Relaxed structures from a DFT study of these cases:
- H2 adsorbed on amorphous MoO3 with 4.1 OH per nm² (a model of molybdenum's native oxide), carrying the product of O-H* + Ru(dmpd)2 → O-Ru(dmpd)* + Hdmpd
- the reaction Ru(dmpd)* + H2 → RuH(dmpd)* + H* (with that H on an atom that held the fragment) on amorphous MoO3 with 4.1 OH per nm² (a model of molybdenum's native oxide), carrying the product of O-H* + Ru(dmpd)2 → O-Ru(dmpd)* + Hdmpd
- the reaction Ru(dmpd)* + H2 → RuH* + Hdmpd on amorphous MoO3 with 4.1 OH per nm² (a model of molybdenum's native oxide), carrying the product of O-H* + Ru(dmpd)2 → O-Ru(dmpd)* + Hdmpd

They can include metastable forms and reference structures, such as a clean host or a free molecule. Learned potentials proposed many of the starting structures, and made any amorphous part.

A slab (C7H18Mo24O75Ru), relaxed in r2SCAN+rVV10 with the first 43 atoms held:
125
Lattice="13 0 0 -6.5 11.2583 0 0 0 30" pbc="T T F"
O -2.151 4.494 6
O -0.95 9.185 7.229
O 8.567 1.091 7.396
Mo -2.117 4.834 7.626
O -1.539 6.527 7.747
O 6.435 5.624 7.984
O 9.152 5.327 8.115
O -0.499 4.087 8.322
O 10.257 3.019 8.43
O 5.813 8.746 8.506
O 2.169 2.164 8.592
O 3.189 4.625 8.637
Mo -1.074 8.255 8.609
O 0.763 7.199 8.722
Mo 8.963 1.84 8.828
O 2.924 8.847 8.979
O 7.749 3.328 9.081
Mo 7.602 5.463 9.164
O -2.623 8.65 9.317
O 4.824 2.537 9.488
Mo 2.947 3.269 9.6
O 0.022 9.267 9.84
O 9.829 0.616 9.915
O -0.38 1.605 9.937
O 7.693 7.056 9.885
Mo 1.635 8.255 9.87
Mo -0.291 3.282 9.985
O -5.095 9.765 10.029
O 7.378 1.193 10.089
Mo 6.277 8.704 10.109
O -2.503 11.09 10.23
Mo 6.331 2.698 10.397
O 1.331 3.843 10.587
O 6.424 4.612 10.554
O -1.199 6.78 10.633
O 5.244 7.024 10.683
O 5.21 9.742 10.908
Mo -3.538 9.984 10.949
O 9.081 5.018 10.977
O -1.529 3.874 11.064
O 2.178 7.141 11.236
O 3.85 4.557 11.278
O 2.118 9.838 11.312
O 3.057 2.061 11.452
Mo 9.019 0.248 11.616
O 9.099 2.459 11.708
Mo 4.911 5.758 11.891
O -2.71 8.58 11.974
O 5.98 2.432 12.052
Mo 9.694 4.042 12.269
Mo -1.485 7.245 12.256
O -4.081 10.918 12.338
O 7.095 8.305 12.364
O 10.325 0.187 12.644
O 0.163 7.775 12.732
O 7.569 0.521 12.856
O -2.073 5.732 12.985
O 0.955 2.238 13.108
O 6.112 5.137 13.084
O 3.905 6.672 13.098
Mo 2.857 1.746 13.151
Mo 1.986 7.093 13.218
O 11.129 3.036 13.547
O 4.571 0.728 13.626
O 8.652 4.405 13.621
O 3.473 3.143 13.851
O 1.44 5.649 13.898
Mo 6.326 1.155 14.019
Mo 7.058 8.391 14.096
Mo -0.492 2.167 14.238
O -1.851 8.035 14.404
O 2.172 8.275 14.438
O 12.119 0.511 14.505
O 6.625 2.792 14.655
O -4.523 9.201 14.725
O 5.596 9.154 14.727
H -1.789 5.435 14.842
O 7.233 6.732 14.829
O 2.19 0.829 14.894
Mo 6.771 4.761 14.909
H -2.213 10.78 14.879
H 2.764 9.673 15.063
O 6.585 0.158 15.347
O 3.239 10.489 15.371
H 8.491 6.931 15.739
O -0.165 2.779 15.848
O 5.393 4.916 15.817
O -1.69 5.27 15.801
O -2.443 10.403 15.76
Mo -2.448 8.411 15.979
Mo 4.871 10.482 16.202
O 8.134 4.57 16.297
O -3.658 6.956 16.254
Mo -4.348 11.066 16.368
O -6.051 10.642 16.563
Mo 9.854 4.803 16.888
O -1.194 8.088 17.035
O 11.321 0.747 17.079
O 10.346 3.156 17.264
H 0.368 5.688 17.383
O -3.784 9.34 17.359
O 4.718 9.273 17.367
H 1.725 3.639 17.494
H 1.441 8.71 17.478
O 2.509 0.868 17.624
H 2.167 8.644 17.63
H -4.493 8.785 17.702
Ru -0.737 2.413 17.809
C 1.141 3.261 18.328
O -3.078 5.53 18.419
C 0.174 5.587 18.452
H -0.754 6.099 18.691
H 1.668 2.546 18.938
C 0.166 4.146 18.86
H 0.995 6.088 18.973
H 12.194 0.23 19.47
C -0.38 1.227 19.526
C -0.917 3.639 19.633
H 0.672 1.253 19.772
H -1.72 4.353 19.794
H 9.976 1.047 19.882
C -1.273 2.273 19.882
H 9.637 2.778 20.049
C 10.325 1.98 20.326
H 10.301 1.862 21.413

A slab (C7H18Mo24O75Ru), relaxed in r2SCAN+rVV10 with the first 43 atoms held:
125
Lattice="13 0 0 -6.5 11.2583 0 0 0 30" pbc="T T F"
O -2.151 4.494 6
O -0.95 9.185 7.229
O 8.567 1.091 7.396
Mo -2.117 4.834 7.626
O -1.539 6.527 7.747
O 6.435 5.624 7.984
O 9.152 5.327 8.115
O -0.499 4.087 8.322
O 10.257 3.019 8.43
O 5.813 8.746 8.506
O 2.169 2.164 8.592
O 3.189 4.625 8.637
Mo -1.074 8.255 8.609
O 0.763 7.199 8.722
Mo 8.963 1.84 8.828
O 2.924 8.847 8.979
O 7.749 3.328 9.081
Mo 7.602 5.463 9.164
O -2.623 8.65 9.317
O 4.824 2.537 9.488
Mo 2.947 3.269 9.6
O 0.022 9.267 9.84
O 9.829 0.616 9.915
O -0.38 1.605 9.937
O 7.693 7.056 9.885
Mo 1.635 8.255 9.87
Mo -0.291 3.282 9.985
O -5.095 9.765 10.029
O 7.378 1.193 10.089
Mo 6.277 8.704 10.109
O -2.503 11.09 10.23
Mo 6.331 2.698 10.397
O 1.331 3.843 10.587
O 6.424 4.612 10.554
O -1.199 6.78 10.633
O 5.244 7.024 10.683
O 5.21 9.742 10.908
Mo -3.538 9.984 10.949
O 9.081 5.018 10.977
O -1.529 3.874 11.064
O 2.178 7.141 11.236
O 3.85 4.557 11.278
O 2.118 9.838 11.312
O 3.058 2.061 11.451
Mo 9.024 0.246 11.619
O 9.104 2.458 11.709
Mo 4.91 5.759 11.892
O -2.712 8.578 11.975
O 5.981 2.433 12.053
Mo 9.696 4.043 12.268
Mo -1.487 7.244 12.256
O -4.08 10.917 12.338
O 7.091 8.31 12.37
O 10.33 0.18 12.648
O 0.162 7.777 12.73
O 7.575 0.523 12.857
O -2.073 5.731 12.986
O 0.956 2.235 13.107
O 6.111 5.141 13.085
O 3.904 6.675 13.097
Mo 2.861 1.749 13.152
Mo 1.988 7.108 13.216
O 11.132 3.035 13.55
O 4.573 0.733 13.624
O 8.653 4.404 13.62
O 3.472 3.149 13.848
O 1.445 5.676 13.926
Mo 6.329 1.158 14.018
Mo 7.06 8.392 14.103
Mo -0.489 2.164 14.24
O -1.851 8.034 14.406
O 2.176 8.312 14.414
O 12.123 0.509 14.51
O 6.63 2.793 14.653
O -4.521 9.204 14.729
O 5.6 9.152 14.743
O 7.241 6.733 14.832
O 2.197 0.833 14.894
Mo 6.778 4.763 14.908
H -1.782 5.435 14.857
H -2.208 10.781 14.879
H 2.779 9.673 15.056
O 6.586 0.161 15.346
O 3.247 10.483 15.395
H 8.497 6.933 15.746
O -0.157 2.778 15.849
O 5.404 4.912 15.823
O -1.683 5.273 15.816
O -2.437 10.406 15.761
Mo -2.443 8.414 15.983
Mo 4.881 10.486 16.219
O 8.142 4.568 16.297
O -3.654 6.96 16.265
Mo -4.338 11.075 16.371
H 2.724 6.772 16.619
O -6.041 10.655 16.568
Mo 9.856 4.803 16.899
H 3.37 6.916 16.956
O -1.186 8.09 17.035
O 11.327 0.757 17.085
O 10.351 3.158 17.275
O -3.776 9.349 17.363
O 4.748 9.286 17.395
H 1.702 3.732 17.503
H 0.266 5.735 17.452
O 2.518 0.884 17.624
H -4.485 8.797 17.708
Ru -0.724 2.424 17.809
C 1.137 3.312 18.33
O -3.087 5.527 18.433
C 0.115 5.606 18.524
H -0.811 6.096 18.809
H 1.687 2.588 18.908
C 0.145 4.155 18.894
H 0.948 6.107 19.025
H 12.281 0.207 19.423
C -0.323 1.216 19.5
H 0.727 1.268 19.748
C -0.926 3.604 19.658
H 10.032 0.962 19.843
H -1.744 4.297 19.835
C -1.246 2.227 19.882
H 9.655 2.676 20.085
C 10.362 1.884 20.324
H 10.35 1.718 21.405

A slab (C7H16Mo24O75Ru), relaxed in r2SCAN+rVV10 with the first 43 atoms held:
123
Lattice="13 0 0 -6.5 11.2583 0 0 0 30" pbc="T T F"
O -2.151 4.494 6
O -0.95 9.185 7.229
O 8.567 1.091 7.396
Mo -2.117 4.834 7.626
O -1.539 6.527 7.747
O 6.435 5.624 7.984
O 9.152 5.327 8.115
O -0.499 4.087 8.322
O 10.257 3.019 8.43
O 5.813 8.746 8.506
O 2.169 2.164 8.592
O 3.189 4.625 8.637
Mo -1.074 8.255 8.609
O 0.763 7.199 8.722
Mo 8.963 1.84 8.828
O 2.924 8.847 8.979
O 7.749 3.328 9.081
Mo 7.602 5.463 9.164
O -2.623 8.65 9.317
O 4.824 2.537 9.488
Mo 2.947 3.269 9.6
O 0.022 9.267 9.84
O 9.829 0.616 9.915
O -0.38 1.605 9.937
O 7.693 7.056 9.885
Mo 1.635 8.255 9.87
Mo -0.291 3.282 9.985
O -5.095 9.765 10.029
O 7.378 1.193 10.089
Mo 6.277 8.704 10.109
O -2.503 11.09 10.23
Mo 6.331 2.698 10.397
O 1.331 3.843 10.587
O 6.424 4.612 10.554
O -1.199 6.78 10.633
O 5.244 7.024 10.683
O 5.21 9.742 10.908
Mo -3.538 9.984 10.949
O 9.081 5.018 10.977
O -1.529 3.874 11.064
O 2.178 7.141 11.236
O 3.85 4.557 11.278
O 2.118 9.838 11.312
O 3.07 2.055 11.442
Mo 9.033 0.245 11.624
O 9.095 2.446 11.673
Mo 4.909 5.764 11.889
O -2.701 8.58 11.987
O 5.989 2.44 12.053
Mo 9.709 4.017 12.241
Mo -1.493 7.235 12.26
O -4.075 10.911 12.338
O 7.073 8.304 12.47
O 10.339 0.171 12.651
O 0.143 7.774 12.759
O 7.598 0.542 12.869
O -2.059 5.684 12.939
Mo 2.908 1.732 13.145
O 1.004 2.195 13.132
O 6.147 5.187 13.069
O 3.901 6.666 13.099
Mo 1.985 7.102 13.22
O 11.237 2.956 13.385
O 4.61 0.702 13.587
O 8.732 4.346 13.664
O 3.52 3.134 13.84
O 1.446 5.663 13.916
Mo 6.34 1.166 14.023
Mo -0.469 2.098 14.218
Mo 7.106 8.337 14.209
O 2.191 8.289 14.431
O 12.16 0.444 14.52
H -2.02 5.243 14.528
O -1.956 7.893 14.471
O 6.523 2.824 14.648
O -4.493 9.183 14.82
O 2.264 0.805 14.875
Mo 6.649 4.781 14.926
O 7.325 6.669 14.914
O 5.67 9.087 14.916
H -2.172 10.68 14.858
H 2.869 9.613 15.142
O 6.605 0.192 15.364
O 9.584 2.285 15.402
O -2.064 4.922 15.46
O 3.33 10.41 15.511
O -0.227 2.767 15.837
O 5.25 5.004 15.78
O -2.393 10.356 15.756
H 8.632 6.783 16.098
Mo -2.429 8.345 16.078
Mo 9.679 3.781 16.184
O 7.992 4.462 16.336
Mo 4.96 10.503 16.328
Mo -4.247 11.101 16.384
O -3.567 6.963 16.637
O -5.964 10.726 16.625
O 11.345 0.809 17.144
O -1.086 8.113 17.051
H 1.495 4.167 17.382
O -3.691 9.424 17.448
O 2.649 0.974 17.57
H -0.15 5.834 17.588
O 4.857 9.361 17.563
Ru -0.652 2.462 17.833
O 10.375 3.449 17.758
H -4.41 8.882 17.789
C 1.113 3.604 18.228
C -0.393 5.588 18.62
H 1.824 2.922 18.668
H -1.462 5.734 18.768
C 0.047 4.193 18.945
H 12.861 0.132 19.18
C 0.123 1.177 19.315
H 0.146 6.298 19.253
H 1.18 1.361 19.434
C -0.792 3.409 19.807
C -0.866 1.995 19.935
H 10.631 0.48 19.97
H -1.687 3.931 20.134
C 10.893 1.386 20.518
H 10.048 2.073 20.485
H 11.075 1.104 21.558

A slab (C7H16Mo24O75Ru), relaxed in r2SCAN+rVV10 with the first 43 atoms held:
123
Lattice="13 0 0 -6.5 11.2583 0 0 0 30" pbc="T T F"
O -2.151 4.494 6
O -0.95 9.185 7.229
O 8.567 1.091 7.396
Mo -2.117 4.834 7.626
O -1.539 6.527 7.747
O 6.435 5.624 7.984
O 9.152 5.327 8.115
O -0.499 4.087 8.322
O 10.257 3.019 8.43
O 5.813 8.746 8.506
O 2.169 2.164 8.592
O 3.189 4.625 8.637
Mo -1.074 8.255 8.609
O 0.763 7.199 8.722
Mo 8.963 1.84 8.828
O 2.924 8.847 8.979
O 7.749 3.328 9.081
Mo 7.602 5.463 9.164
O -2.623 8.65 9.317
O 4.824 2.537 9.488
Mo 2.947 3.269 9.6
O 0.022 9.267 9.84
O 9.829 0.616 9.915
O -0.38 1.605 9.937
O 7.693 7.056 9.885
Mo 1.635 8.255 9.87
Mo -0.291 3.282 9.985
O -5.095 9.765 10.029
O 7.378 1.193 10.089
Mo 6.277 8.704 10.109
O -2.503 11.09 10.23
Mo 6.331 2.698 10.397
O 1.331 3.843 10.587
O 6.424 4.612 10.554
O -1.199 6.78 10.633
O 5.244 7.024 10.683
O 5.21 9.742 10.908
Mo -3.538 9.984 10.949
O 9.081 5.018 10.977
O -1.529 3.874 11.064
O 2.178 7.141 11.236
O 3.85 4.557 11.278
O 2.118 9.838 11.312
O 3.057 2.061 11.454
Mo 9.022 0.247 11.618
O 9.101 2.459 11.708
Mo 4.911 5.759 11.891
O -2.709 8.58 11.974
O 5.981 2.431 12.052
Mo 9.695 4.043 12.268
Mo -1.484 7.245 12.256
O -4.081 10.917 12.338
O 7.097 8.305 12.361
O 10.33 0.184 12.643
O 0.165 7.776 12.731
O 7.573 0.523 12.858
O -2.074 5.732 12.985
O 0.956 2.238 13.112
O 6.112 5.138 13.083
O 3.904 6.672 13.098
Mo 2.857 1.746 13.154
Mo 1.985 7.091 13.219
O 11.13 3.036 13.548
O 4.572 0.728 13.625
O 8.652 4.404 13.621
O 3.475 3.142 13.853
O 1.438 5.644 13.891
Mo 6.326 1.157 14.018
Mo 7.061 8.39 14.094
Mo -0.492 2.167 14.242
O -1.847 8.033 14.403
O 2.17 8.266 14.447
O 12.119 0.51 14.506
O 6.624 2.793 14.654
O -4.521 9.202 14.721
O 5.598 9.151 14.724
H -1.791 5.433 14.839
O 7.238 6.732 14.826
O 2.191 0.826 14.896
Mo 6.772 4.762 14.908
H -2.211 10.777 14.881
H 2.77 9.67 15.048
O 6.585 0.161 15.347
O 3.242 10.487 15.359
H 8.496 6.929 15.733
O 5.394 4.919 15.816
O -1.689 5.264 15.797
O -2.441 10.4 15.762
O -0.167 2.776 15.853
Mo -2.443 8.408 15.979
Mo 4.869 10.476 16.201
O 8.134 4.569 16.297
O -3.654 6.952 16.251
Mo -4.349 11.059 16.367
O -6.052 10.636 16.562
Mo 9.855 4.8 16.886
O -1.19 8.084 17.034
O 11.321 0.739 17.084
O 10.345 3.153 17.262
H 0.39 5.659 17.356
O -3.783 9.333 17.357
O 4.705 9.263 17.359
H 1.736 3.601 17.499
O 2.509 0.858 17.627
H -4.492 8.777 17.698
Ru -0.741 2.406 17.814
C 1.144 3.238 18.334
O -3.072 5.529 18.416
C 0.196 5.575 18.426
H -0.728 6.097 18.658
C 0.177 4.139 18.852
H 1.021 6.078 18.939
H 1.664 2.528 18.957
H 12.162 0.237 19.492
C -0.4 1.229 19.541
C -0.912 3.649 19.627
H 0.651 1.245 19.789
H -1.709 4.372 19.782
H 9.951 1.084 19.884
C -1.282 2.288 19.886
H 9.634 2.82 20.05
C 10.311 2.013 20.328
H 10.285 1.895 21.415

A slab (C7H18Mo24O75Ru), relaxed in r2SCAN+rVV10 with the first 43 atoms held:
125
Lattice="13 0 0 -6.5 11.2583 0 0 0 30" pbc="T T F"
O -2.151 4.494 6
O -0.95 9.185 7.229
O 8.567 1.091 7.396
Mo -2.117 4.834 7.626
O -1.539 6.527 7.747
O 6.435 5.624 7.984
O 9.152 5.327 8.115
O -0.499 4.087 8.322
O 10.257 3.019 8.43
O 5.813 8.746 8.506
O 2.169 2.164 8.592
O 3.189 4.625 8.637
Mo -1.074 8.255 8.609
O 0.763 7.199 8.722
Mo 8.963 1.84 8.828
O 2.924 8.847 8.979
O 7.749 3.328 9.081
Mo 7.602 5.463 9.164
O -2.623 8.65 9.317
O 4.824 2.537 9.488
Mo 2.947 3.269 9.6
O 0.022 9.267 9.84
O 9.829 0.616 9.915
O -0.38 1.605 9.937
O 7.693 7.056 9.885
Mo 1.635 8.255 9.87
Mo -0.291 3.282 9.985
O -5.095 9.765 10.029
O 7.378 1.193 10.089
Mo 6.277 8.704 10.109
O -2.503 11.09 10.23
Mo 6.331 2.698 10.397
O 1.331 3.843 10.587
O 6.424 4.612 10.554
O -1.199 6.78 10.633
O 5.244 7.024 10.683
O 5.21 9.742 10.908
Mo -3.538 9.984 10.949
O 9.081 5.018 10.977
O -1.529 3.874 11.064
O 2.178 7.141 11.236
O 3.85 4.557 11.278
O 2.118 9.838 11.312
O 3.055 2.037 11.395
Mo 9.066 0.239 11.637
O 9.142 2.438 11.71
Mo 4.91 5.762 11.881
O -2.688 8.59 11.993
O 5.999 2.442 12.056
Mo 9.702 4.04 12.267
Mo -1.496 7.223 12.263
O -4.085 10.904 12.343
O 7.069 8.251 12.388
O 10.37 0.151 12.674
O 0.128 7.761 12.792
O 7.634 0.551 12.881
O -2.048 5.669 12.944
O 6.132 5.131 13.045
Mo 2.921 1.732 13.101
O 0.976 2.103 13.127
O 3.929 6.689 13.098
Mo 2.022 7.175 13.231
O 4.612 0.708 13.501
O 11.219 3.011 13.531
O 8.714 4.363 13.668
O 3.49 3.167 13.762
Mo 6.331 1.155 13.999
O 1.512 5.789 14.053
Mo 6.976 8.349 14.121
Mo -0.442 2.156 14.281
O 2.273 8.449 14.331
O -2.073 7.82 14.496
O 6.512 2.798 14.66
H -1.982 5.272 14.666
O 5.545 9.24 14.688
O 12.126 0.534 14.781
O -4.611 9.114 14.793
H -2.212 10.523 14.753
O 2.431 0.884 14.903
Mo 6.488 4.764 14.933
O 6.998 6.713 14.914
O 6.554 0.159 15.332
H 3.153 9.498 15.539
O -2.016 5.127 15.635
O 5.034 4.887 15.716
O -2.418 10.253 15.667
O 0.022 2.89 15.794
Mo -2.682 8.286 16.046
H 8.226 6.884 16.108
O 9.787 2.601 16.234
O 3.51 10.089 16.236
O 7.797 4.588 16.328
Mo 5.332 10.438 16.354
Mo 2.542 0.121 16.503
Mo 9.599 4.284 16.547
O -3.907 6.947 16.568
H 0.934 5.293 16.738
O 0.816 0.394 16.985
H 10.564 1.274 17.107
O -1.442 8.006 17.134
H 2.386 3.471 17.269
O 11.36 0.801 17.444
O 6.054 9.345 17.429
O -3.939 9.553 17.363
O 3.507 1.089 17.473
H -4.823 9.215 17.59
H -1.313 3.117 17.724
Ru -0.069 2.19 17.793
C 0.585 5.379 17.768
H -0.45 5.715 17.761
C 1.805 3.2 18.145
O 9.96 4.49 18.196
H 1.192 6.148 18.256
C 0.77 4.086 18.498
H 2.343 2.611 18.871
C -0.278 3.673 19.385
H -1.1 4.375 19.477
C 0.322 1.274 19.676
H -0.099 0.282 19.806
H 1.389 1.34 19.835
C -0.559 2.356 19.889
H 10.339 2.825 20.005
H 10.735 1.101 20.182
C 11.057 2.115 20.415
H 11.071 2.222 21.504

A slab (C7H18Mo24O75Ru), relaxed in r2SCAN+rVV10 with the first 43 atoms held:
125
Lattice="13 0 0 -6.5 11.2583 0 0 0 30" pbc="T T F"
O -2.151 4.494 6
O -0.95 9.185 7.229
O 8.567 1.091 7.396
Mo -2.117 4.834 7.626
O -1.539 6.527 7.747
O 6.435 5.624 7.984
O 9.152 5.327 8.115
O -0.499 4.087 8.322
O 10.257 3.019 8.43
O 5.813 8.746 8.506
O 2.169 2.164 8.592
O 3.189 4.625 8.637
Mo -1.074 8.255 8.609
O 0.763 7.199 8.722
Mo 8.963 1.84 8.828
O 2.924 8.847 8.979
O 7.749 3.328 9.081
Mo 7.602 5.463 9.164
O -2.623 8.65 9.317
O 4.824 2.537 9.488
Mo 2.947 3.269 9.6
O 0.022 9.267 9.84
O 9.829 0.616 9.915
O -0.38 1.605 9.937
O 7.693 7.056 9.885
Mo 1.635 8.255 9.87
Mo -0.291 3.282 9.985
O -5.095 9.765 10.029
O 7.378 1.193 10.089
Mo 6.277 8.704 10.109
O -2.503 11.09 10.23
Mo 6.331 2.698 10.397
O 1.331 3.843 10.587
O 6.424 4.612 10.554
O -1.199 6.78 10.633
O 5.244 7.024 10.683
O 5.21 9.742 10.908
Mo -3.538 9.984 10.949
O 9.081 5.018 10.977
O -1.529 3.874 11.064
O 2.178 7.141 11.236
O 3.85 4.557 11.278
O 2.118 9.838 11.312
O 3.057 2.062 11.456
Mo 9.018 0.248 11.616
O 9.099 2.46 11.707
Mo 4.91 5.759 11.891
O -2.71 8.579 11.973
O 5.98 2.432 12.052
Mo 9.695 4.043 12.268
Mo -1.483 7.247 12.256
O -4.081 10.917 12.338
O 7.096 8.303 12.357
O 10.326 0.188 12.642
O 0.168 7.777 12.727
O 7.57 0.523 12.857
O -2.074 5.736 12.987
O 0.954 2.237 13.113
O 6.111 5.136 13.083
O 3.903 6.671 13.098
Mo 2.856 1.744 13.155
Mo 1.984 7.089 13.218
O 11.129 3.034 13.548
O 4.571 0.729 13.627
O 8.653 4.404 13.622
O 3.471 3.141 13.857
O 1.436 5.641 13.888
Mo 6.325 1.158 14.019
Mo 7.06 8.389 14.089
Mo -0.494 2.163 14.241
O -1.832 8.046 14.4
O 2.168 8.262 14.449
O 12.118 0.504 14.501
O 6.621 2.795 14.655
O 5.594 9.147 14.719
O -4.522 9.203 14.713
H -1.782 5.442 14.848
O 7.24 6.731 14.82
O 2.189 0.823 14.898
Mo 6.77 4.764 14.908
H -2.21 10.782 14.885
H 2.766 9.667 15.04
O 6.585 0.163 15.348
O 3.237 10.485 15.35
H 8.505 6.924 15.719
O 5.394 4.926 15.819
O -1.678 5.246 15.801
O -2.442 10.402 15.764
O -0.17 2.767 15.854
Mo -2.438 8.41 15.975
O -3.635 6.939 16.219
Mo 4.864 10.474 16.191
O 8.132 4.57 16.297
Mo -4.354 11.05 16.366
O -6.059 10.626 16.558
Mo 9.854 4.799 16.882
O -1.187 8.082 17.034
O 11.312 0.736 17.075
O 10.339 3.152 17.268
O -3.794 9.317 17.342
H 0.385 5.657 17.376
O 4.703 9.26 17.35
H 1.725 3.602 17.508
O 2.501 0.845 17.63
H -4.515 8.758 17.657
Ru -0.749 2.399 17.813
H 6.661 7.724 17.897
H 7.203 7.231 18.05
C 1.133 3.232 18.34
O -3.084 5.536 18.41
C 0.179 5.566 18.443
H -0.75 6.083 18.667
C 0.162 4.128 18.861
H 1.652 2.518 18.958
H 0.995 6.069 18.97
H 12.154 0.222 19.482
C -0.411 1.215 19.535
C -0.929 3.633 19.631
H 0.64 1.232 19.786
H -1.727 4.354 19.786
H 9.942 1.061 19.876
C -1.296 2.271 19.884
H 9.618 2.795 20.039
C 10.297 1.99 20.321
H 10.267 1.874 21.408

A slab (C7H16Mo24O75Ru), relaxed in r2SCAN+rVV10 with the first 43 atoms held:
123
Lattice="13 0 0 -6.5 11.2583 0 0 0 30" pbc="T T F"
O -2.151 4.494 6
O -0.95 9.185 7.229
O 8.567 1.091 7.396
Mo -2.117 4.834 7.626
O -1.539 6.527 7.747
O 6.435 5.624 7.984
O 9.152 5.327 8.115
O -0.499 4.087 8.322
O 10.257 3.019 8.43
O 5.813 8.746 8.506
O 2.169 2.164 8.592
O 3.189 4.625 8.637
Mo -1.074 8.255 8.609
O 0.763 7.199 8.722
Mo 8.963 1.84 8.828
O 2.924 8.847 8.979
O 7.749 3.328 9.081
Mo 7.602 5.463 9.164
O -2.623 8.65 9.317
O 4.824 2.537 9.488
Mo 2.947 3.269 9.6
O 0.022 9.267 9.84
O 9.829 0.616 9.915
O -0.38 1.605 9.937
O 7.693 7.056 9.885
Mo 1.635 8.255 9.87
Mo -0.291 3.282 9.985
O -5.095 9.765 10.029
O 7.378 1.193 10.089
Mo 6.277 8.704 10.109
O -2.503 11.09 10.23
Mo 6.331 2.698 10.397
O 1.331 3.843 10.587
O 6.424 4.612 10.554
O -1.199 6.78 10.633
O 5.244 7.024 10.683
O 5.21 9.742 10.908
Mo -3.538 9.984 10.949
O 9.081 5.018 10.977
O -1.529 3.874 11.064
O 2.178 7.141 11.236
O 3.85 4.557 11.278
O 2.118 9.838 11.312
O 3.058 2.062 11.453
Mo 9.022 0.247 11.617
O 9.1 2.459 11.707
Mo 4.911 5.759 11.891
O -2.71 8.579 11.973
O 5.98 2.431 12.052
Mo 9.695 4.042 12.268
Mo -1.484 7.246 12.256
O -4.081 10.918 12.338
O 7.093 8.305 12.363
O 10.329 0.185 12.643
O 0.165 7.777 12.73
O 7.573 0.523 12.858
O -2.073 5.732 12.985
O 0.955 2.237 13.109
O 6.111 5.137 13.084
O 3.904 6.673 13.098
Mo 2.857 1.746 13.152
Mo 1.986 7.096 13.219
O 11.129 3.035 13.546
O 4.571 0.729 13.626
O 8.652 4.404 13.621
O 3.471 3.143 13.853
O 1.44 5.653 13.9
Mo 6.327 1.156 14.018
Mo 7.058 8.39 14.096
Mo -0.492 2.166 14.24
O -1.847 8.036 14.4
O 2.173 8.278 14.44
O 12.121 0.51 14.507
O 6.626 2.792 14.654
O -4.523 9.202 14.721
O 5.596 9.151 14.729
H -1.79 5.434 14.833
O 7.238 6.732 14.827
O 2.19 0.827 14.897
Mo 6.775 4.761 14.909
H -2.211 10.78 14.879
H 2.772 9.682 15.049
O 6.585 0.16 15.346
O 3.244 10.497 15.363
H 8.498 6.929 15.731
O -0.166 2.78 15.849
O 5.399 4.916 15.819
O -1.687 5.266 15.792
O -2.442 10.401 15.76
Mo -2.441 8.41 15.977
O -3.651 6.954 16.248
Mo 4.871 10.479 16.206
O 8.139 4.569 16.297
Mo -4.348 11.059 16.367
O -6.051 10.632 16.565
Mo 9.86 4.803 16.884
O -1.186 8.086 17.03
O 11.328 0.743 17.087
O 10.353 3.157 17.263
H 0.399 5.654 17.325
O -3.78 9.333 17.356
O 4.703 9.268 17.364
H 1.747 3.597 17.483
O 2.51 0.857 17.627
H -4.488 8.776 17.698
Ru -0.734 2.412 17.812
C 1.156 3.242 18.322
O -3.065 5.535 18.413
C 0.214 5.581 18.398
H -0.707 6.108 18.632
C 0.193 4.149 18.836
H 1.673 2.533 18.948
H 1.044 6.086 18.901
H 12.162 0.254 19.505
C -0.394 1.244 19.545
C -0.895 3.668 19.618
H 0.658 1.256 19.788
H -1.689 4.394 19.77
H 9.956 1.118 19.892
C -1.269 2.31 19.887
H 9.651 2.856 20.059
C 10.324 2.044 20.334
H 10.301 1.927 21.421
